First-principles data

## interstitial C at the (011) twin boundary in C54 TiSi2, most stable interstitial site, one solute atom per 1.13 nm², with a the shortest axis and c the longest
r2SCAN results
remark: not checked against measurements
segregation energy, E_seg, with the solute at an interstitial site in bulk TiSi2 as reference (negative for attraction): -0.14 eV